{"formula": "InGaZnO4 in the amorphous state", "case": "24 Ga atoms, defect-free, quenched sample 8", "xc": "HSE06 on r²SCAN geometries", "remark": "such values missed their lab check; a learned potential made the glass", "mean size of the quadrupole coupling C_Q of ⁷¹Ga (over all) [MHz]": 17.7, "mean size of the quadrupole coupling C_Q of ⁷¹Ga (over the 19 bonded to 4 O) [MHz]": 16.9, "mean size of the quadrupole coupling C_Q of ⁷¹Ga (over the 5 bonded to 5 O) [MHz]": 20.9}
{"formula": "amorphous indium gallium zinc oxide with an atomic ratio of In:Ga:Zn = 5:1:6", "case": "6 Ga atoms, defect-free, quenched sample 1", "xc": "HSE06 on r²SCAN geometries", "remark": "such values missed their lab check; a learned potential made the glass", "mean size of the quadrupole coupling C_Q of ⁷¹Ga (over all) [MHz]": 19.4, "mean size of the quadrupole coupling C_Q of ⁷¹Ga (over the 5 bonded to 4 O) [MHz]": 18.6}